crystal & case & functional & remark & C_Q (e²qQ/h) of ¹⁷O [MHz] \\
\hline
InGaZnO$_{4}$ in the amorphous phase & O atom (bonded to 1 In, 1 Ga and 2 Zn; 3.36 Å from the defect) at an O vacancy (charge +2; the missing O was bonded to 1 In, 1 Ga and 1 Zn; nearest metals Ga at 2.1 Å, Zn at 2.1 Å, In at 2.5 Å, Ga at 3.0 Å and Zn at 3.4 Å) & LAK on r2SCAN geometries & such values missed their lab check; a learned potential made the glass & -2.41 \\